A neutral Pt vacancy in CoPtZn2 (P4/mmm) (32-atom cell, from the pure elements) was studied in PBEsol, where its defect formation enthalpy ΔH<sub>f</sub> equals 1.85 eV.

Within PET-MAD-S 1.6 (machine-learned potential), the neutral selenium vacancy (site 4 of 5) in triclinic titanium selenide Ti<sub>3</sub>Se<sub>5</sub> (P-1, No. 2) (supercell size: 32 atoms, chemical potential limit: Ti-rich) is found to have a defect formation enthalpy ΔH<sub>f</sub> of 1.10 eV.

Within MACE-MPA-0 (machine-learned potential), neutral antisite copper on the aluminum sublattice (next to 6 Al, 4 Cu and 2 Pt) in tetragonal Pt-Cu-Al compound Pt<sub>3</sub>Cu<sub>2</sub>Al<sub>3</sub> (P4mm, No. 99) (supercell size: 32 atoms, reference: pure elements) is found to have a defect formation enthalpy ΔH<sub>f</sub> of 0.40 eV.

Neutral antisite scandium on the aluminum sublattice (site 2 of 2) in monoclinic scandium indium aluminum nitride ScIn<sub>2</sub>Al<sub>2</sub>N<sub>5</sub> (Cm, No. 8) (supercell size: 30 atoms, reference: pure elements) was studied in r²SCAN+rVV10, where its defect formation enthalpy ΔH<sub>f</sub> equals -1.84 eV.

The neutral neon interstitial in tetragonal Ca-Ir-Pt-Al compound Ca<sub>2</sub>IrPt<sub>3</sub>Al<sub>4</sub> (P-4m2, No. 115) (supercell size: 30 atoms, reference: pure elements) was studied in PET-OMAD-S (machine-learned potential), where its defect formation enthalpy ΔH<sub>f</sub> equals 3.56 eV.

The neutral selenium vacancy (site 2 of 2) in triclinic ordered CdS<sub>0.5</sub>Se<sub>0.5</sub> (P-1, No. 2) (supercell size: 36 atoms, reference: pure elements) was studied in PBEsol, where its defect formation enthalpy ΔH<sub>f</sub> equals 1.50 eV.

A neutral In-on-Ag antisite (5-fold site) in La2Ag3Zn4In (P-4m2) (30-atom cell, from the pure elements) was studied in BEEF-vdW (remark: doubtful: it includes the strain energy of another functional's geometry), where its defect formation enthalpy ΔH<sub>f</sub> equals -0.07 eV.

A neutral Mg-on-Zn antisite (site 1 of 2) in MgCdZnO3 (P2/m) (24-atom cell, from the pure elements) was studied in r²SCAN-L (remark: doubtful: it includes the strain energy of another functional's geometry), where its defect formation enthalpy ΔH<sub>f</sub> equals -2.73 eV.